Computed values

hydrogen interstitial defect in a-Ga-Zn-O, Ga/Zn = 1/2
functional: HSE06 (relaxed in HSE06)
remark: a learned potential made the glass; the activation energy is too high, to judge by measurements
standard deviation over samples of the long-range migration barrier from the deepest site (charge +1): 0.15 eV

V_O in amorphous In-Ga-Zn-O (In:Ga:Zn = 4:1:1 at. ratio)
functional: HSE06 (relaxed in HSE06)
remark: a learned potential made the glass; not checked against measurements
standard deviation over samples of the long-range migration barrier from the deepest site (charge +2): 0.20 eV